Crystal & System & Theory & Remark & Dissociation energy D_0 [eV] \\
\hline
gas-phase dissociation SiF3(dmae)⁺ (rearranged) → SiF3⁺ + dmae & dmae: 2-dimethylaminoethoxo & ωB97M-V//ωB97X-D3(BJ) & not checked against measurements & 6.58 \\
the gas-phase dissociation HfCpMe3⁻ → HfMe3⁻ + Cp & - & ωB97M-V//ωB97X-D3(BJ) & not checked against measurements; the ion is at best metastable & 4.08 \\
gas-phase reaction RuHF⁻ → RuH⁻ + F & - & ωB97M-V//ωB97X-D3(BJ) & not checked against measurements; spin-contaminated & 5.67 \\
the gas-phase dissociation ZnCl(NMe2)⁻ → Zn(NMe2)⁻ + Cl & - & ωB97M-V//ωB97X-D3(BJ) & not checked against measurements & 3.77 \\
reaction NiOCl⁺(g, rearranged) → NiCl⁺(g) + O(g) & - & ωB97M-V//ωB97X-D3(BJ) & not checked against measurements; unsure, as CCSD(T) disagrees; spin-contaminated; lacks the spin-orbit correction & 2.06 \\
Co(CO)$_2$(NO)⁺ formation via neutral loss of PH$_3$ from Co(CO)$_2$(NO)(PH$_3$)⁺ in the gas phase & - & ωB97M-V//ωB97X-D3(BJ) & not checked against measurements; far from the other functionals; spin-contaminated & 1.29 \\
gas-phase unimolecular decomposition of the MnOF cation to MnO + F⁺ & - & ωB97M-V//ωB97X-D3(BJ) & not checked against measurements; spin-contaminated & 11.98 \\
gas-phase dissociation Pt(CO)2(SMe2)⁻ → Pt(CO)2⁻ + Me2S & - & ωB97M-V//ωB97X-D3(BJ) & not checked against measurements & 0.23 \\
the gas-phase dissociation AlH(NMe2)⁻ → Al(NMe2) + H⁻ & - & ωB97M-V//ωB97X-D3(BJ) & not checked against measurements & 2.00 \\
the gas-phase dissociation AlH2(PH3)⁻ → AlH2⁻ + PH3 & - & ωB97M-V//ωB97X-D3(BJ) & not checked against measurements & 0.28 \\
gas-phase dissociation AlH2(OiPr)⁻ → AlH(OiPr) + H⁻ & - & ωB97M-V//ωB97X-D3(BJ) & not checked against measurements & 2.92 \\
dissociation of GaH$_2$F⁻ into GaHF and H⁻ in the gas phase & - & ωB97M-V//ωB97X-D3(BJ) & not checked against measurements & 3.01 \\
gas-phase dissociation GaMe2I⁺ → GaMeI + CH3⁺ & - & ωB97M-V//ωB97X-D3(BJ) & not checked against measurements & 4.19 \\
the gas-phase dissociation C5F10O⁻ → (CF3)2CFCO + CF3⁻ & parent molecule: perfluoro(3-methyl-2-butanone) & ωB97M-V//ωB97X-D3(BJ) & not checked against measurements & 3.21 \\
gas-phase reaction TaF$_2$(NH$_2$)⁻ → TaF$_2$⁻ + NH$_2$ & - & ωB97M-V//ωB97X-D3(BJ) & not checked against measurements; a ground state's spin is unsure & 3.64 \\
the gas-phase dissociation MoCpH2⁻ → MoH2 + Cp⁻ & - & ωB97M-V//ωB97X-D3(BJ) & not checked against measurements & 2.83 \\